Calculated properties

When the band of the bend of OH bonded to Si (mixed with the Si-O stretch of OH bonded to Si; motion of the slab's own bonds; 3 modes per cell) at the reacting site before the step O-H* + Hf(OiPr)4 → O-Hf(OiPr)3* + iPrOH on SiO₂(101) (α-cristobalite, 4.9 single silanols/nm²) (cell area 1.6 nm²) is calculated with r²SCAN+rVV10 (remark: such values missed their lab check in r2SCAN+rVV10), the intensity-weighted harmonic frequency ΣI_iω_i/ΣI_i is 982 cm-1.